| crystal | space group | system | method | remark | result | observed |
|---|---|---|---|---|---|---|
| PtCu3 | Pm-3m | at 3 GPa | GGA-PBEsol | doubtful | electron-phonon coupling constant λ 0.122; electrons' mean free path at 300 K 29.32 nm | - |
| RhCuAl2 | P4/mmm | - | GGA-PBEsol | doubtful | electron-phonon coupling constant λ 0.419 | - |
| α-zirconium | - | -1% biaxial strain in the (0001) plane | GGA-PBEsol | doubtful: the k-mesh, or the interpolation on it, may be too coarse | electron-phonon coupling constant λ 0.757 | unstrained Zr (P63/mmc): electron–phonon coupling constant = 0.41 (empirical value) |
| B2 MgY | - | - | r²SCAN | - | electron-phonon coupling constant λ 0.387; electrons' mean free path at 300 K 4.066 nm | - |
| NbMoN2 | Pmm2 | on the lattice of WMoN2 | GGA-PBEsol | - | electron-phonon coupling constant λ 0.475; electrons' mean free path at 300 K 7.276 nm | - |
| rock-salt lutetium monosulfide | Fm-3m | - | GGA-PBEsol | doubtful | electron-phonon coupling constant λ 0.723 | - |
| Mg2Cd | Fm-3m | on the lattice of Mg2Sn | r²SCAN | - | electron-phonon coupling constant λ 0.368; electrons' mean free path at 300 K 15.41 nm | - |
| face-centered cubic elemental silver | - | +3% shear strain between [001] and [110] | GGA-PBEsol | - | electron-phonon coupling constant λ 0.122; electrons' mean free path at 300 K 52.49 nm | unstrained Ag (Fm-3m): electron–phonon coupling constant = 0.13 (recommended thermodynamic lambda) |
| CsCl-type GaRu | - | - | r²SCAN | - | electron-phonon coupling constant λ 0.497; electrons' mean free path at 300 K 5.939 nm | - |
| fcc calcium metal | Fm-3m | +1.5% shear strain between [001] and [110] | GGA-PBEsol | doubtful | electron-phonon coupling constant λ 0.144 | - |
| B1 scandium monoselenide | - | +0.75% uniaxial strain along [110] | GGA-PBEsol | doubtful | electron-phonon coupling constant λ 1.127; electrons' mean free path at 300 K 1.992 nm | - |
| rock-salt titanium mononitride | Fm-3m | - | r²SCAN | - | electron-phonon coupling constant λ 0.761; electrons' mean free path at 300 K 3.707 nm | - |